Simulation summary

α-ZrSi (r2SCAN-relaxed structure, b < c < a) was studied in HSE06 + Boltzmann transport with a constant mean free path (remark: the same calculation in r2SCAN missed its lab check; a component's sign depends on the scattering that is assumed), where its weak-field ordinary Hall coefficient at 295 K with the magnetic field along the a axis equals -5.91 ×10⁻¹⁰ m³/C, its 295 K ordinary Hall coeff. (low field, B along b, − for electrons, + for holes) equals -25.1 ×10⁻¹⁰ m³/C, its ordinary part of the weak-field Hall coefficient at 295 K for H//c (R_H < 0 if electron-like) equals -1.11 ×10⁻¹⁰ m³/C and its ordinary ⟨R_H⟩ (295 K, B → 0, orientation average) equals -10.7 ×10⁻¹⁰ m³/C.

Within r²SCAN on r²SCAN+rVV10 geometries, intact adsorbed EtI on Ru(0001), with a quarter layer of O in hcp hollows (2×2) (coverage 0.99 per nm²) is found to have an adsorbate-modified work function of 4.24 eV.

an isolated pair of neutral Al and Fe atoms (lowest electronic state found, head-on collision, by centre-of-mass energy) was studied in scalar-relativistic ωB97M-V (remark: not checked against measurements), where its internuclear separation at closest approach for E = 1 eV equals 1.819 Å, its internuclear separation at closest approach for E = 3 eV equals 1.647 Å, its internuclear separation at closest approach for E = 10 eV equals 1.394 Å, its internuclear separation at closest approach for E = 30 eV equals 1.139 Å, its internuclear separation at closest approach for E = 100 eV equals 0.884 Å and its internuclear separation at closest approach for E = 300 eV equals 0.659 Å.

Within r²SCAN+rVV10, an unsupported slab model of β-Ga2O3(100) built from 6 cation layers of the C2/m crystal (indexing cell 12.2 × 3.0 × 5.8 Å, surface cell 2×1, HF coverage per face: 4 per 35 Å²) (remark: not checked against measurements; some molecules are loosely bound and turn easily; sensitive to the arrangement of H; the k-mesh can miss a band edge) is found to have an electron affinity from the bulk CBM, averaged over both surfaces of 5.39 eV.

Within ωB97M-V//ωB97X-D3(BJ), gaseous AuI2 (name: gold diiodide) (remark: a ground state's spin is unsure) is found to have an energy change of the cation on relaxation from the neutral geometry of -0.04 eV.

the polar dissociation of gaseous SiCl3(OCH2CF3) under electron impact (negative ion: SiCl3⁻, positive ion: rearranged OCH2CF3⁺) was studied in ωB97M-V//ωB97X-D3(BJ) (remark: not checked against measurements), where its thermochemical threshold at 0 K equals 9.80 eV.

The reaction BH3(g) → BH2* + H* (dissociative adsorption) at two bonded surface atoms (bare Ge and bare Ge) on H-covered Si(110) surface, apart from the reacting sites (cell cross-section 1.25 nm² parallel to the surface) was studied in HSE06-D3(BJ)//r²SCAN+rVV10 with a ωB97M-V cluster correction (remark: not checked against measurements), where its adsorption energy before reaction (negative if bound) equals -1.13 eV and its energy of reaction, from isolated reactants to product equals -1.49 eV.

Within HSE06 on r²SCAN geometries, an O atom (bonded to 3 Ga; 3.29 Å from the defect) at an O vacancy holding one H (charge -1; as H on metal; the missing O was bonded to 2 Ga and 2 Zn; nearest metals Ga at 1.4 Å, Ga at 1.7 Å, Ga at 2.1 Å, Ga at 3.0 Å and Ga at 3.6 Å) in amorphous Ga-Zn oxide (Ga:Zn = 5:1) (remark: such values missed their lab check; a learned potential made the glass; metals trap two of the electrons, and in HSE06 such forms are almost never as stable as charge +1) is found to have a C_Q (e²qQ/h) of ¹⁷O of 5.50 MHz.

a Pca2_1 Hf0.5Zr0.5O2 (011) slab in vacuum (8 cation layers) (P ∥ c, alternating Hf/Zr planes, 3 NH3(ads)/37 Å² on each face) was studied in r²SCAN+rVV10 (remark: the same calculation in HSE06 missed its lab check; some molecules are loosely bound and turn easily; sensitive to the arrangement of H; the k-mesh can miss a band edge), where its IE from the bulk valence band edge (P⁺ face) equals 4.82 eV and its ionisation energy I from bulk E_v at the surface with negative bound charge equals 5.75 eV.

Si3Ge (space group P-4m2) in which Ga replaces 6.25% of the Ge atoms (7.5×10²⁰ cm⁻³) (ordered alloy phase, periodic dopants in the neutral charge state, undoped r2SCAN lattice vectors, spin-orbit effects omitted) was studied in LAK on r²SCAN geometries (remark: the same calculation in HSE06 missed its lab check), where its calculated bandgap shift of the undoped host with the same number of holes and a uniform compensating background equals 0.015 eV, its conductivity effective mass of the undoped host with an equal hole concentration in jellium equals 0.360 m0 and its unscreened free-carrier plasma energy of the dopant-free host under p-type jellium doping to the same carrier concentration equals 1.70 eV.

Within ωB97M(2)//PBE0-D3(BJ), the gas-phase reaction Sc(acac)3 + H2O → Sc(OH)(acac)2 + Hacac (acac: acetylacetonato) (remark: not checked against measurements) is found to have a reaction enthalpy at 298 K of 88.5 kJ/mol.

Within r²SCAN+rVV10, layered hexagonal AlN alloyed with Sc (16.7% of the cation sublattice), flat layers imposed (on a wurtzite-phase (0001) template at +1% epitaxial strain, single quasirandom Al40Sc8N48 supercell) is found to have an effective number of nearest neighbors of Al of 3.7, a mean Al bond length of 1.865 Å, an effective number of nearest neighbors of Sc of 4.5, a mean Sc bond length of 2.041 Å, an effective number of nearest neighbors of N of 3.8 and a mean N bond length of 1.887 Å.

Within r²SCAN+rVV10, vacancy-compensated Ba-doped Pca2₁ Hf0.5Zr0.5O2, Ba on 3.12% of cation sites and vacancies on 1.56% of O sites ((111) film, +1% biaxial strain, Zr16Hf15BaO63 SQS cell, single domain, axis 1 = long axis, axis 3 ∥ P (fluorite reference)) is found to have an electronic (clamped-ion) part of the piezoelectric coefficient e33 of 0.59 C m⁻², an ionic contribution to the piezoelectric coefficient e33 of -2.02 C m⁻² and an elastic constant C33 without internal-strain relaxation of 414 GPa.

Rh vacancy in Rh2Si [Pnma] was studied in r²SCAN (remark: not checked against measurements), where its pressure derivative of the migration enthalpy, ∂H_m/∂p, for hops along c equals 2.5 Å³, its effective attempt frequency from the Vineyard formula, c direction equals 18 THz and its unstable-mode frequency (magnitude) at the saddle point for diffusion along [001] equals 3.4 THz.

Within optB88-vdW//rev-vdW-DF2, the reaction AlH3Br* + ScBr2* → AlH2Br* + ScHBr2* on Al/Sc-terminated Al3Sc(111) (remark: this method puts whole depositions too far uphill) is found to have a reaction energy with each species adsorbed separately of -0.33 eV.

an isolated neutral Rb–Pb atom pair (head-on approach along the lowest potential curve found, at the stated c.m. energy) was studied in scalar-relativistic ωB97M-V (remark: not checked against measurements; lacks spin-orbit coupling, which matters here), where its internuclear separation at closest approach for E = 1 eV equals 2.474 Å, its internuclear separation at closest approach for E = 3 eV equals 2.245 Å, its internuclear separation at closest approach for E = 10 eV equals 1.910 Å, its internuclear separation at closest approach for E = 30 eV equals 1.592 Å and its internuclear separation at closest approach for E = 100 eV equals 1.256 Å.